Simulation summary

DFT (PBEsol) run on MgAgCl3 (R-3, rhombohedral), (11-20) surface, thickness t = 6.5 Å finished: ionisation energy = 6.94 eV
DFT-LDA run on BaHOBr (Pnma, orthorhombic), (010) surface, thickness t = 4.3 Å finished: ionisation energy = 6.59 eV